Simulation summary

r2SCAN+rVV10 shifted to the HSE06 gap run on triclinic C5H11NO5S in No. 2 finished: direct absorption edge (α = 1 μm⁻¹) = 7.25 eV, theoretical onset energy in excess of the band gap Eg = 0.31 eV, direct absorption edge (α = 10 μm⁻¹) = 8.79 eV, α_direct at λ = 589 nm = 0.00 per μm, ideal solar cell efficiency η (thickness L = 0.5 μm, direct absorption) = 0.0 %
r2SCAN shifted to the HSE06 gap run on triclinic HgRb2B9Se9 in No. 2 finished: direct absorption edge (α = 1 μm⁻¹) = 3.11 eV, theoretical onset energy in excess of the band gap Eg = 0.27 eV, direct absorption edge (α = 10 μm⁻¹) = 3.39 eV, α_direct at λ = 589 nm = 0.00 per μm, ideal solar cell efficiency η (thickness L = 0.5 μm, direct absorption) = 3.4 %
r2SCAN+rVV10 shifted to the HSE06 gap run on Rb6GeBr8 in R-3 finished: direct absorption edge (α = 1 μm⁻¹) = 4.61 eV, theoretical onset energy in excess of the band gap Eg = 0.07 eV, direct absorption edge (α = 10 μm⁻¹) = 4.61 eV, α_direct at λ = 589 nm = 0.00 per μm, ideal solar cell efficiency η (thickness L = 0.5 μm, direct absorption) = 0.0 %
r2SCAN+rVV10 shifted to the HSE06 gap run on LiCdCl3 in P21/m finished: direct absorption edge (α = 1 μm⁻¹) = 5.41 eV, theoretical onset energy in excess of the band gap Eg = 0.20 eV, direct absorption edge (α = 10 μm⁻¹) = 6.03 eV, α_direct at λ = 589 nm = 0.00 per μm, ideal solar cell efficiency η (thickness L = 0.5 μm, direct absorption) = 0.0 %
r2SCAN shifted to the HSE06 gap run on monoclinic AmHF10B2 in No. 11 finished: direct absorption edge (α = 1 μm⁻¹) = 3.50 eV, theoretical onset energy in excess of the band gap Eg = 0.00 eV, direct absorption edge (α = 10 μm⁻¹) = 3.77 eV, α_direct at λ = 589 nm = 0.00 per μm, ideal solar cell efficiency η (thickness L = 0.5 μm, direct absorption) = 1.0 %
r2SCAN shifted to the HSE06 gap run on K3YF6 in P21/c finished: direct absorption edge (α = 1 μm⁻¹) = 8.90 eV, theoretical onset energy in excess of the band gap Eg = 0.16 eV, direct absorption edge (α = 10 μm⁻¹) = 9.60 eV, α_direct at λ = 589 nm = 0.00 per μm, ideal solar cell efficiency η (thickness L = 0.5 μm, direct absorption) = 0.0 %
r2SCAN shifted to the HSE06 gap run on triclinic ordered Hf0.875Ti0.125O2 in No. 1 finished: direct absorption edge (α = 1 μm⁻¹) = 4.86 eV, theoretical onset energy in excess of the band gap Eg = 0.11 eV, direct absorption edge (α = 10 μm⁻¹) = 5.07 eV, α_direct at λ = 589 nm = 0.00 per μm, ideal solar cell efficiency η (thickness L = 0.5 μm, direct absorption) = 0.0 %
r2SCAN+rVV10 shifted to the HSE06 gap run on GeBrCl in P-1 finished: direct absorption edge (α = 1 μm⁻¹) = 3.75 eV, theoretical onset energy in excess of the band gap Eg = 0.41 eV, direct absorption edge (α = 10 μm⁻¹) = 3.97 eV, α_direct at λ = 589 nm = 0.00 per μm, ideal solar cell efficiency η (thickness L = 0.5 μm, direct absorption) = 0.5 %
r2SCAN+rVV10 shifted to the HSE06 gap run on monoclinic C2H3N5O2 in No. 14 finished: direct absorption edge (α = 1 μm⁻¹) = 4.85 eV, theoretical onset energy in excess of the band gap Eg = 0.03 eV, direct absorption edge (α = 10 μm⁻¹) = 4.89 eV, α_direct at λ = 589 nm = 0.00 per μm, ideal solar cell efficiency η (thickness L = 0.5 μm, direct absorption) = 0.0 %
r2SCAN shifted to the HSE06 gap run on monoclinic CuAs2O6 in No. 12 finished: direct absorption edge (α = 1 μm⁻¹) = 4.30 eV, theoretical onset energy in excess of the band gap Eg = 0.66 eV, direct absorption edge (α = 10 μm⁻¹) = 4.53 eV, α_direct at λ = 589 nm = 0.00 per μm, ideal solar cell efficiency η (thickness L = 0.5 μm, direct absorption) = 0.2 %
r2SCAN+U shifted to the HSE06 gap run on orthorhombic CoCuRb2F6 in No. 65 finished: direct absorption edge (α = 1 μm⁻¹) = 3.15 eV, theoretical onset energy in excess of the band gap Eg = 0.01 eV, direct absorption edge (α = 10 μm⁻¹) = 4.40 eV, α_direct at λ = 589 nm = 0.00 per μm, ideal solar cell efficiency η (thickness L = 0.5 μm, direct absorption) = 2.9 %
r2SCAN shifted to the HSE06 gap run on tetragonal U2RaO7 in No. 141 finished: direct absorption edge (α = 1 μm⁻¹) = 4.28 eV, theoretical onset energy in excess of the band gap Eg = 0.22 eV, direct absorption edge (α = 10 μm⁻¹) = 4.44 eV, α_direct at λ = 589 nm = 0.00 per μm, ideal solar cell efficiency η (thickness L = 0.5 μm, direct absorption) = 0.0 %
r2SCAN+rVV10 shifted to the HSE06 gap run on C6H13N15O5 in P-1 finished: direct absorption edge (α = 1 μm⁻¹) = 3.94 eV, theoretical onset energy in excess of the band gap Eg = 0.03 eV, direct absorption edge (α = 10 μm⁻¹) = 3.94 eV, α_direct at λ = 589 nm = 0.00 per μm, ideal solar cell efficiency η (thickness L = 0.5 μm, direct absorption) = 0.0 %
r2SCAN+rVV10 shifted to the HSE06 gap run on monoclinic USr2Rb3S6 in No. 12 finished: direct absorption edge (α = 1 μm⁻¹) = 3.52 eV, theoretical onset energy in excess of the band gap Eg = 0.70 eV, direct absorption edge (α = 10 μm⁻¹) = 3.84 eV, α_direct at λ = 589 nm = 0.00 per μm, ideal solar cell efficiency η (thickness L = 0.5 μm, direct absorption) = 1.6 %
r2SCAN+rVV10 shifted to the HSE06 gap run on orthorhombic Tl4RbBr5 in No. 71 finished: direct absorption edge (α = 1 μm⁻¹) = 3.20 eV, theoretical onset energy in excess of the band gap Eg = 0.04 eV, direct absorption edge (α = 10 μm⁻¹) = 3.89 eV, α_direct at λ = 589 nm = 0.00 per μm, ideal solar cell efficiency η (thickness L = 0.5 μm, direct absorption) = 2.7 %
r2SCAN shifted to the HSE06 gap run on monoclinic CaHClF2 in No. 11 finished: direct absorption edge (α = 1 μm⁻¹) = 7.75 eV, theoretical onset energy in excess of the band gap Eg = 0.49 eV, direct absorption edge (α = 10 μm⁻¹) = 7.91 eV, α_direct at λ = 589 nm = 0.00 per μm, ideal solar cell efficiency η (thickness L = 0.5 μm, direct absorption) = 0.0 %
r2SCAN shifted to the HSE06 gap run on rhombohedral Na3PO3S in No. 161 finished: direct absorption edge (α = 1 μm⁻¹) = 5.83 eV, theoretical onset energy in excess of the band gap Eg = 0.38 eV, direct absorption edge (α = 10 μm⁻¹) = 6.71 eV, α_direct at λ = 589 nm = 0.00 per μm, ideal solar cell efficiency η (thickness L = 0.5 μm, direct absorption) = 0.0 %
r2SCAN shifted to the HSE06 gap run on K3EuSb2O6 in P-3m1 finished: direct absorption edge (α = 1 μm⁻¹) = 3.01 eV, theoretical onset energy in excess of the band gap Eg = 0.29 eV, direct absorption edge (α = 10 μm⁻¹) = 3.07 eV, α_direct at λ = 589 nm = 0.00 per μm, ideal solar cell efficiency η (thickness L = 0.5 μm, direct absorption) = 3.5 %
r2SCAN+rVV10 shifted to the HSE06 gap run on monoclinic NaCs2AsS4 in No. 12 finished: direct absorption edge (α = 1 μm⁻¹) = 3.24 eV, theoretical onset energy in excess of the band gap Eg = 0.13 eV, direct absorption edge (α = 10 μm⁻¹) = 3.89 eV, α_direct at λ = 589 nm = 0.00 per μm, ideal solar cell efficiency η (thickness L = 0.5 μm, direct absorption) = 2.5 %
r2SCAN+U shifted to the HSE06 gap run on rhombohedral CrAgLi2Cl6 in No. 146 finished: direct absorption edge (α = 1 μm⁻¹) = 3.25 eV, theoretical onset energy in excess of the band gap Eg = 0.10 eV, direct absorption edge (α = 10 μm⁻¹) = 3.32 eV, α_direct at λ = 589 nm = 0.00 per μm, ideal solar cell efficiency η (thickness L = 0.5 μm, direct absorption) = 2.3 %
r2SCAN+rVV10 shifted to the HSE06 gap run on C18H13Br in P-1 finished: direct absorption edge (α = 1 μm⁻¹) = 4.13 eV, theoretical onset energy in excess of the band gap Eg = 0.02 eV, direct absorption edge (α = 10 μm⁻¹) = 4.31 eV, α_direct at λ = 589 nm = 0.00 per μm, ideal solar cell efficiency η (thickness L = 0.5 μm, direct absorption) = 0.0 %
r2SCAN+rVV10 shifted to the HSE06 gap run on monoclinic C6H2NF5 in No. 9 finished: direct absorption edge (α = 1 μm⁻¹) = 5.09 eV, theoretical onset energy in excess of the band gap Eg = 1.24 eV, direct absorption edge (α = 10 μm⁻¹) = 5.15 eV, α_direct at λ = 589 nm = 0.00 per μm, ideal solar cell efficiency η (thickness L = 0.5 μm, direct absorption) = 0.0 %
r2SCAN+U shifted to the HSE06 gap run on trigonal Mn4B2S6O25 in No. 147 finished: direct absorption edge (α = 1 μm⁻¹) = 6.70 eV, theoretical onset energy in excess of the band gap Eg = 0.10 eV, direct absorption edge (α = 10 μm⁻¹) = 8.00 eV, α_direct at λ = 589 nm = 0.00 per μm, ideal solar cell efficiency η (thickness L = 0.5 μm, direct absorption) = 0.0 %
r2SCAN+rVV10 shifted to the HSE06 gap run on rhombohedral AuRbCsI in No. 160 finished: direct absorption edge (α = 1 μm⁻¹) = 3.64 eV, theoretical onset energy in excess of the band gap Eg = 0.22 eV, direct absorption edge (α = 10 μm⁻¹) = 3.69 eV, α_direct at λ = 589 nm = 0.00 per μm, ideal solar cell efficiency η (thickness L = 0.5 μm, direct absorption) = 0.7 %